First-principles data

amorphous In-Zn oxide (In:Zn = 1:5), Zn atom (bonded to 4 O at 1.92 to 2.12 Å) (the higher in coupling of 2 such), defect-free, quenched sample 1 by HSE06 on r²SCAN geometries (remark: such values missed their lab check; a learned potential made the glass) => electric quadrupole interaction constant C_Q(⁶⁷Zn) 23.6 MHz
a-In–Ga–Zn–O with cation ratio In:Ga:Zn = 1:1:2, Zn atom (bonded to 4 O; to 5 O without the defect; 2.54 Å from the defect) at interstitial H (charge -1; as a hydroxyl; nearest metals Zn at 2.5 Å, Zn at 2.5 Å, Zn at 2.6 Å, Ga at 2.7 Å and In at 2.8 Å) by LAK on r²SCAN geometries (remark: such values missed their lab check; a learned potential made the glass; metals trap two of the electrons, and in HSE06 such forms are almost never as stable as charge +1; includes a lasting rearrangement of the glass; the sign means little, as η is near 1) => electric quadrupole interaction constant C_Q(⁶⁷Zn) -18.7 MHz
a-InGaZnO₄ (low density, 4.75 g/cc), Zn atom (bonded to 4 O; 3.43 Å from the defect) at interstitial H (charge -1; as H on metal; nearest metals In at 1.8 Å, Ga at 2.7 Å, Zn at 2.8 Å, Ga at 3.1 Å and In at 3.3 Å) by LAK on r²SCAN geometries (remark: such values missed their lab check; a learned potential made the glass; usually not the lowest form at this charge) => electric quadrupole interaction constant C_Q(⁶⁷Zn) -9.7 MHz
amorphous ternary oxide containing indium and zinc in a mole ratio of 1 to 1, Zn atom (bonded to 4 O; 3.40 Å from the defect) at an O vacancy (charge 0; the missing O was bonded to 3 In and 1 Zn; nearest metals In at 2.0 Å, In at 2.4 Å, Zn at 2.6 Å, In at 2.8 Å and Zn at 3.4 Å) by HSE06 on r²SCAN geometries (remark: such values missed their lab check; a learned potential made the glass) => electric quadrupole interaction constant C_Q(⁶⁷Zn) -16.6 MHz
amorphous ternary oxide containing gallium and zinc in a mole ratio of 1 to 1, Zn atom (bonded to 4 O; 2.68 Å from the defect) at an O vacancy holding two H (charge +2; as one H on metal and a hydroxyl; the missing O was bonded to 2 Ga and 1 Zn; nearest metals Ga at 1.7 Å, Ga at 2.1 Å, Zn at 2.2 Å, Zn at 3.3 Å and Zn at 3.5 Å) by r2SCAN meta-GGA (remark: such values missed their lab check; a learned potential made the glass) => electric quadrupole interaction constant C_Q(⁶⁷Zn) -23.6 MHz, η (EFG) 0.26
amorphous In-Ga-Zn oxide (In:Ga:Zn = 5:1:6), Zn atom (bonded to 5 O; 2.52 Å from the defect) at interstitial H (charge -1; as a hydroxyl; nearest metals Zn at 2.4 Å, Zn at 2.5 Å, In at 2.6 Å, In at 2.6 Å and In at 3.1 Å) by HSE06 on r²SCAN geometries (remark: such values missed their lab check; a learned potential made the glass; it may ionize in a larger cell; metals trap two of the electrons, and in HSE06 such forms are almost never as stable as charge +1; includes a lasting rearrangement of the glass) => electric quadrupole interaction constant C_Q(⁶⁷Zn) -14.4 MHz
a-In–Ga–Zn–O with cation ratio In:Ga:Zn = 2:1:3, Zn atom (bonded to 4 O; to 5 O without the defect; 3.89 Å from the defect) at an O vacancy holding one H (charge +1; as H on metal; the missing O was bonded to 1 In and 2 Zn; nearest metals Zn at 2.0 Å, Zn at 2.2 Å, In at 2.5 Å, Zn at 3.0 Å and In at 3.1 Å) by LAK on r²SCAN geometries (remark: such values missed their lab check; a learned potential made the glass) => electric quadrupole interaction constant C_Q(⁶⁷Zn) -17.5 MHz
a-In–Ga–Zn–O with cation ratio In:Ga:Zn = 1:3:2, Zn atom (bonded to 4 O; 2.69 Å from the defect) at interstitial H (charge +1; as a hydroxyl; nearest metals Ga at 2.5 Å, Zn at 2.6 Å, Zn at 2.6 Å, Zn at 2.7 Å and Zn at 2.7 Å) by HSE06 on r²SCAN geometries (remark: such values missed their lab check; a learned potential made the glass) => electric quadrupole interaction constant C_Q(⁶⁷Zn) -12.8 MHz
a-In–Ga–Zn–O with cation ratio In:Ga:Zn = 4:2:3, Zn atom (bonded to 5 O; 3.59 Å from the defect) at an O vacancy holding one H (charge +1; as H on metal; the missing O was bonded to 3 In; nearest metals In at 2.1 Å, In at 2.2 Å, In at 2.4 Å, In at 3.1 Å and In at 3.2 Å) by r2SCAN meta-GGA (remark: such values missed their lab check; a learned potential made the glass) => electric quadrupole interaction constant C_Q(⁶⁷Zn) 8.4 MHz, η (EFG) 0.21
a-In–Ga–Zn–O with cation ratio In:Ga:Zn = 1:3:6, Zn atom (bonded to 4 O at 1.91 to 2.03 Å), defect-free, quenched sample 1 by LAK on r²SCAN geometries (remark: such values missed their lab check; a learned potential made the glass) => electric quadrupole interaction constant C_Q(⁶⁷Zn) 18.5 MHz
amorphous ternary oxide containing indium and zinc in a mole ratio of 1 to 2, Zn atom (bonded to 4 O at 1.95 to 2.26 Å), defect-free, quenched sample 2 by r²SCAN with semicore states (remark: such values missed their lab check; a learned potential made the glass) => electric quadrupole interaction constant C_Q(⁶⁷Zn) 31.7 MHz
a-In–Ga–Zn–O with cation ratio In:Ga:Zn = 2:1:2, Zn atom (bonded to 4 O; 3.95 Å from the defect) at interstitial H (charge +1; as a hydroxyl; nearest metals Zn at 2.5 Å, Zn at 2.6 Å, In at 2.8 Å, Zn at 2.9 Å and Zn at 3.0 Å) by LAK on r²SCAN geometries (remark: such values missed their lab check; a learned potential made the glass) => electric quadrupole interaction constant C_Q(⁶⁷Zn) 22.0 MHz